- Ge(100)-(2×1) with coadsorbed OH and H (one pair per dimer, all OH along one edge of the dimer row), band of the O-H stretch of weakly hydrogen-bonded OH bonded to Ge and Hf (one mode per cell) at the reacting site after the step O-H* + HfCl4 → O-HfCl3* + HCl, A_cell = 1.3 nm²: rev-vdW-DF2 (remark: not checked against measurements; the product may have lower forms) out-of-plane IR intensity per cell 24 km/mol
- HfSiO4 (hafnium silicate) (I4_1/amd, no. 141), B replacing Si next to Al replacing Si, minimum-energy configuration at every charge state: HSEsol (remark: not checked against measurements) relaxation volume (charge state -1, electron reservoir at the VBM) -0.9 Å³, Ω_rel for q = -1 with E_F at the conduction-band minimum -4.5 Å³
- wurtzite-structure AlN containing 4.17 at.% boron and 4.17 at.% yttrium relative to total cations, 0 GPa, one Al44B2Y2N48 quasirandom supercell, spatially uniform +P to −P switching through P6_3/mmc: DFT (PBEsol) (remark: not checked against measurements) polarisation switching barrier 225.9 meV per formula unit, energy difference between the reversed and initial states at fixed dopant positions -4.4 meV per formula unit
- 3C-silicon carbide (F-43m, no. 216), Si interstitial, 3C polytype, +2 charge state, T_d symmetry: PBEsol at r2SCAN's lattice (remark: the ground state's spin is unsure; another spin is lower in r2SCAN) mean Si–C distance (defect Si to 4 C neighbours) 1.836 Å
- initially clean β-Si3N4(10-10) surface after adsorption of 3.0 HBr molecules per nm², A = 1.32 nm² per surface cell: rev-vdW-DF2//r2SCAN+rVV10 (remark: a rebuilt layer, which a real surface needn't reach) vacuum potential energy step change from the unmodified surface, relative to the deep-slab potential -0.51 eV
- initially clean amorphous Al2O3 with 5.4 O atoms per nm² each replaced by 2 Cl, removal of one surface atom as AlCl3(g), A = 1.11 nm² per surface cell: RPBE//r2SCAN+rVV10 (remark: not checked against measurements; a rebuilt layer, which a real surface needn't reach; an upper bound; one patch of a glass that a learned potential made) minimum removal energy over the sites sampled, any ligands coming from the surface 0.59 eV
- adsorbate-free GaAs(110) at an in-plane lattice strain of +3.0%, neutral Si atom on Ga's site, lateral cell area of 1.44 nm²: rev-vdW-DF2//r2SCAN+rVV10 (remark: r2SCAN+rVV10 missed its lab check) ΔE_seg from layer 6 to the surface layer, negative when the atom prefers the surface layer -0.50 eV, subsurface segregation energy from layer 6 to layer 2, negative if favored -0.32 eV, segregation energy from the sixth to the fourth atomic layer, negative if favourable -0.09 eV
- EtSH adsorbed on fluorinated anatase TiO2(001), with 4.7 terminal F per nm², molecularly adsorbed at 0.78 per nm²: r2SCAN+rVV10 (remark: the real surface's reconstruction is left out) closest bonding distance of adsorbate S to surface Ti 2.60 Å, largest adsorption-induced change in S-C bond length 0.014 Å